DFT results

HfNbV2O8 [P2], spins alternating (001) planes; DFT (PBE) (remark: doubtful); DOS near EF (about ±0.4 eV): 0.532 states/eV per atom; spin polarisation in the vicinity of the Fermi level: 0.97 %